DFT results

With r²SCAN, we obtain for lanthanum aluminum sulfide (LaAlS3) (R-3c, #167) (remark: doubtful: the cell is unstable against strain in DFT) a stiffness matrix element C11 of 137.2 GPa, a stiffness matrix element C12 of 86.67 GPa, a stiffness matrix element C13 of 54.24 GPa, a stiffness matrix element C33 of 132.7 GPa and a stiffness matrix element C44 of -14.68 GPa.
Calculations on sodium barium cadmium phosphide (NaBaCdP) (P4/nmm, #129) with PET-OMat-S (machine-learned potential) (remark: doubtful: the cell is unstable against strain in DFT) yield a stiffness matrix element C11 of 19.47 GPa, a stiffness matrix element C12 of 35.87 GPa, a stiffness matrix element C13 of 15.90 GPa, a stiffness matrix element C33 of 26.66 GPa and a stiffness matrix element C44 of 6.37 GPa.
Calculations on yttrium cobalt chromium oxide (Y2CoCrO6) (R-3, #148) (fixed La2CoCrO6 cell) with SevenNet-l3i5 (machine-learned potential) yield a stiffness matrix element C11 of 213.6 GPa, a stiffness matrix element C12 of 131.0 GPa, a stiffness matrix element C13 of 41.69 GPa, a stiffness matrix element C33 of 97.98 GPa and a stiffness matrix element C44 of -9.00 GPa.
Calculations on Cd2ZnGe2O7 (P-42_1m, #113) with MACE-MPA-0 (machine-learned potential) yield a stiffness matrix element C11 of 69.99 GPa, a stiffness matrix element C12 of 13.35 GPa, a stiffness matrix element C13 of 4.09 GPa, a stiffness matrix element C33 of 82.51 GPa and a stiffness matrix element C44 of -99.20 GPa.
With PET-OMat-S (machine-learned potential), we obtain for Rh2CoAl2 intermetallic (I4/mmm, #139) a stiffness matrix element C11 of 113.8 GPa, a stiffness matrix element C12 of 246.1 GPa, a stiffness matrix element C13 of 136.6 GPa, a stiffness matrix element C33 of 240.1 GPa and a stiffness matrix element C44 of 98.89 GPa.
With PET-OMat-S (machine-learned potential), we obtain for TiCoCuNi intermetallic (F-43m, #216) (fixed TiCoCuAl cell) a stiffness matrix element C11 of 106.4 GPa, a stiffness matrix element C12 of 139.9 GPa and a stiffness matrix element C44 of 78.79 GPa.
Calculations on AuCu intermetallic (Pm-3m, #221) (fixed PdCu cell) with CHGNet 0.3.0 (machine-learned potential) yield a stiffness matrix element C11 of 263.9 GPa, a stiffness matrix element C12 of 265.7 GPa and a stiffness matrix element C44 of 64.32 GPa.
Calculations on Ni6In intermetallic (R-3, #148) with PET-OMat-S (machine-learned potential) yield a stiffness matrix element C11 of 276.8 GPa, a stiffness matrix element C12 of 136.5 GPa, a stiffness matrix element C13 of 97.32 GPa, a stiffness matrix element C33 of 274.2 GPa and a stiffness matrix element C44 of 27.79 GPa.
Calculations on copper oxide (Cu2O) (Fm-3m, #225) with SevenNet-0 (machine-learned potential) (remark: doubtful: the cell is unstable against strain in DFT) yield a stiffness matrix element C11 of 190.7 GPa, a stiffness matrix element C12 of 105.5 GPa and a stiffness matrix element C44 of -1.08 GPa.
Calculations on TiTaO4 (I-4m2) with SevenNet-l3i5 (machine-learned potential) yield a stiffness matrix element C11 of 116.7 GPa, a stiffness matrix element C12 of 377.2 GPa, a stiffness matrix element C13 of 109.4 GPa, a stiffness matrix element C33 of 112.4 GPa and a stiffness matrix element C44 of 33.05 GPa.
With GGA-PBEsol, we obtain for lanthanum scandium oxide (La4Sc2O) (I4/mmm, #139) (remark: doubtful: the cell is unstable against strain in DFT) a stiffness matrix element C11 of 77.98 GPa, a stiffness matrix element C12 of 26.56 GPa, a stiffness matrix element C13 of 16.88 GPa, a stiffness matrix element C33 of 55.65 GPa and a stiffness matrix element C44 of -43.44 GPa.
With GGA-PBEsol, we obtain for calcium zirconium titanium nitride (Ca2ZrTiN4) (P4mm, #99) a stiffness matrix element C11 of 150.4 GPa, a stiffness matrix element C12 of 153.8 GPa, a stiffness matrix element C13 of 89.77 GPa, a stiffness matrix element C33 of 202.5 GPa and a stiffness matrix element C44 of 53.06 GPa.
With PET-OMat-S (machine-learned potential), we obtain for PtAuPb2 intermetallic (P-3m1, #164) a stiffness matrix element C11 of 67.63 GPa, a stiffness matrix element C12 of 63.88 GPa, a stiffness matrix element C13 of 58.17 GPa, a stiffness matrix element C33 of 111.8 GPa and a stiffness matrix element C44 of 17.07 GPa.
Calculations on tantalum titanium carbide (TaTi2C2) (P6_3/mmc, #194) with MACE-MPA-0 (machine-learned potential) yield a stiffness matrix element C11 of 387.9 GPa, a stiffness matrix element C12 of 113.9 GPa, a stiffness matrix element C13 of 58.97 GPa, a stiffness matrix element C33 of 254.5 GPa and a stiffness matrix element C44 of -141.2 GPa.
With PET-OMAD-S (machine-learned potential), we obtain for Zr3Pd5 intermetallic (P4/mmm, #123) (fixed Ti3Pd5 cell) a stiffness matrix element C11 of 302.2 GPa, a stiffness matrix element C12 of 304.0 GPa, a stiffness matrix element C13 of 222.2 GPa, a stiffness matrix element C33 of 372.5 GPa and a stiffness matrix element C44 of 88.27 GPa.
With r²SCAN, we obtain for TiRhAgSn (F-43m) (remark: doubtful: the cell is unstable against strain in DFT) a stiffness matrix element C11 of 143.0 GPa, a stiffness matrix element C12 of 162.7 GPa and a stiffness matrix element C44 of 46.71 GPa.
Calculations on scandium copper phosphide (ScCu3P2) (P-3m1, #164) (fixed YCu3P2 cell) with PET-OMat-S (machine-learned potential) yield a stiffness matrix element C11 of 161.4 GPa, a stiffness matrix element C12 of 90.53 GPa, a stiffness matrix element C13 of 46.88 GPa, a stiffness matrix element C33 of 87.64 GPa and a stiffness matrix element C44 of 15.94 GPa.
Calculations on rubidium sodium niobium oxide (Rb2NaNbO4) (I-42m, #121) with SevenNet-0+D3(BJ) (machine-learned potential) yield a stiffness matrix element C11 of 39.44 GPa, a stiffness matrix element C12 of 29.76 GPa, a stiffness matrix element C13 of 29.11 GPa, a stiffness matrix element C33 of 75.06 GPa and a stiffness matrix element C44 of -3.43 GPa.
With SevenNet-l3i5 (machine-learned potential), we obtain for KBrF6 (R-3m, #166) (remark: doubtful: the cell is unstable against strain in DFT) a stiffness matrix element C11 of 27.42 GPa, a stiffness matrix element C12 of 12.68 GPa, a stiffness matrix element C13 of 8.70 GPa, a stiffness matrix element C33 of 38.85 GPa and a stiffness matrix element C44 of -4.90 GPa.
Calculations on VSnO2 (R-3m) with GGA-PBEsol (remark: doubtful: the cell is unstable against strain in DFT) yield a stiffness matrix element C11 of 139.0 GPa, a stiffness matrix element C12 of 161.8 GPa, a stiffness matrix element C13 of 81.28 GPa, a stiffness matrix element C33 of 254.5 GPa and a stiffness matrix element C44 of 23.31 GPa.
Calculations on scandium gold telluride (ScAuTe2) (R-3m, #166) with GGA-PBEsol (remark: doubtful: the cell is unstable against strain in DFT) yield a stiffness matrix element C11 of 100.4 GPa, a stiffness matrix element C12 of 49.14 GPa, a stiffness matrix element C13 of 62.90 GPa, a stiffness matrix element C33 of 92.55 GPa and a stiffness matrix element C44 of -16.35 GPa.
Calculations on SrHfP2O8 (P-3, #147) with MACE-MPA-0 (machine-learned potential) yield a stiffness matrix element C11 of -23.38 GPa, a stiffness matrix element C12 of 265.3 GPa, a stiffness matrix element C13 of 25.00 GPa, a stiffness matrix element C33 of 69.93 GPa and a stiffness matrix element C44 of -43.90 GPa.
With BEEF-vdW, we obtain for B2 NbRu (remark: doubtful: the cell is unstable against strain in DFT) a stiffness matrix element C11 of 138.5 GPa, a stiffness matrix element C12 of 272.6 GPa and a stiffness matrix element C44 of 70.37 GPa.
Calculations on SrCu4Ge3 (P4/mmm) (on the lattice of SrAg4Ge3) with MACE-MPA-0 (machine-learned potential) yield a stiffness matrix element C11 of 67.03 GPa, a stiffness matrix element C12 of 3.08 GPa, a stiffness matrix element C13 of 11.96 GPa, a stiffness matrix element C33 of 25.11 GPa and a stiffness matrix element C44 of -3.81 GPa.
With SevenNet-0 (machine-learned potential), we obtain for Ag2CuAl2 (I4/mmm) a stiffness matrix element C11 of 90.33 GPa, a stiffness matrix element C12 of 110.0 GPa, a stiffness matrix element C13 of 99.56 GPa, a stiffness matrix element C33 of 189.7 GPa and a stiffness matrix element C44 of 26.50 GPa.
Calculations on YPb2 intermetallic (I4_1/amd, #141) with r²SCAN (remark: doubtful: the cell is unstable against strain in DFT) yield a stiffness matrix element C11 of 53.86 GPa, a stiffness matrix element C12 of 49.98 GPa, a stiffness matrix element C13 of 41.45 GPa, a stiffness matrix element C33 of 72.89 GPa and a stiffness matrix element C44 of -10.63 GPa.
With GGA-PBEsol, we obtain for TiRhAuSn intermetallic (F-43m, #216) (remark: doubtful: the cell is unstable against strain in DFT) a stiffness matrix element C11 of 132.3 GPa, a stiffness matrix element C12 of 188.5 GPa and a stiffness matrix element C44 of -26.18 GPa.
Calculations on Sc2W (I4/mmm) with GGA-PBEsol (remark: doubtful: the cell is unstable against strain in DFT) yield a stiffness matrix element C11 of 65.12 GPa, a stiffness matrix element C12 of 117.5 GPa, a stiffness matrix element C13 of 70.01 GPa, a stiffness matrix element C33 of 74.09 GPa and a stiffness matrix element C44 of 38.52 GPa.
With MACE-MPA-0 (machine-learned potential), we obtain for Pt5Cu2Ni intermetallic (R-3m, #166) a stiffness matrix element C11 of 278.1 GPa, a stiffness matrix element C12 of 181.9 GPa, a stiffness matrix element C13 of 140.6 GPa, a stiffness matrix element C33 of 327.9 GPa and a stiffness matrix element C44 of 10.68 GPa.
With SevenNet-0 (machine-learned potential), we obtain for Sr8Ir4CoPd3 intermetallic (R3m, #160) a stiffness matrix element C11 of 54.96 GPa, a stiffness matrix element C12 of 47.52 GPa, a stiffness matrix element C13 of 0.04 GPa, a stiffness matrix element C33 of 0.07 GPa and a stiffness matrix element C44 of -0.03 GPa.
Calculations on hafnium niobium phosphide (HfNb6P4) (P-6m2, #187) with r²SCAN (remark: doubtful: the cell is unstable against strain in DFT) yield a stiffness matrix element C11 of 203.8 GPa, a stiffness matrix element C12 of 266.5 GPa, a stiffness matrix element C13 of 144.8 GPa, a stiffness matrix element C33 of 262.9 GPa and a stiffness matrix element C44 of 83.10 GPa.
With r²SCAN, we obtain for CoCuBi intermetallic (F-43m, #216) (remark: doubtful: the cell is unstable against strain in DFT) a stiffness matrix element C11 of 59.86 GPa, a stiffness matrix element C12 of 64.71 GPa and a stiffness matrix element C44 of 8.58 GPa.